First-principles data

Calculations on TlAg2Se2 in I4/mmm with r²SCAN yield a volume of 24.5 Å³ per atom.
Calculations on MoPd2 in C2/m with r²SCAN yield a volume of 15.0 Å³ per atom.
Calculations on CuIn2Al2F15 in P-1 with r²SCAN+rVV10 yield a volume of 11.7 Å³ per atom.
Calculations on CdZn2Be2S5 in C2 with r²SCAN+rVV10 yield a volume of 18.1 Å³ per atom.
With r²SCAN+rVV10, we obtain for Sr3Sn4Se in I4/mcm a volume of 30.2 Å³ per atom.
Calculations on Zr4InN in P2/m with r²SCAN yield a volume of 19.6 Å³ per atom.
With r²SCAN, we obtain for W4GeSi5 in Pmma a volume of 13.9 Å³ per atom.
Calculations on PdPtCdSn in Cmcm with GGA-PBEsol yield a volume of 17.7 Å³ per atom.